DFT results

Crystal	Space group	System	Functional	Result	experiment
Mg5ZnO6(10-10) surface	P31m	5.0 Å film	DFT-PBE	average nearest-neighbor distance ⟨dNN⟩ 1.933 Å; geometric slab thickness excluding atomic radii 3.331 Å; shortest interatomic contact 1.909 Å	-
indium metal(10-11) surface	R-3m	14.4 Å film	r2SCAN+D3(BJ)	workfunction 3.92 eV	In (I4/mmm): work function = 4.09 eV (polycrystal, photoelectric effect)
TiZrN2	R-3m	O substituting for N, 1 in 14	SevenNet-l3i5 (machine-learned potential)	energy of substitution -1.39 eV	-
HgZnSeTe(11-20) surface	R3m	4.2 Å film	DFT-PBE	calculated direct gap Eg,dir 2.279 eV	-